First-principles data

rubidium copper chromium fluoride (Rb2Cu3CrF12) (space group C2/m) by r²SCAN+U -> magnetic moment 0.06 μ_B/atom
Mn2PtCu (space group I-4m2) by DFT (r2SCAN) -> magnetic moment 0.00 μ_B/atom
calcium rhodium fluoride (Ca2RhF8) (space group C2/m) by DFT (r2SCAN) -> magnetic moment 0.09 μ_B/atom
europium osmium silicide (EuOsSi) (space group P4/nmm) by DFT (r2SCAN) -> magnetic moment 2.36 μ_B/atom